Computed values

Co3 F8 Na1 (P-1) was studied in r2SCAN+U, where its net magnetic moment μ equals 0.33 Bohr magnetons per atom.

Within r2SCAN+rVV10, F6 Fe2 K1 (P-31m) is found to have a net magnetic moment μ of 1.00 Bohr magnetons per atom.

Within r2SCAN+rVV10, RbOsTaO6 (Imma) is found to have a net magnetic moment μ of 0.22 Bohr magnetons per atom.

Within DFT-PBE, Ca1 Pd1 Te1 (P63mc) is found to have a net magnetic moment μ of 0.00 Bohr magnetons per atom.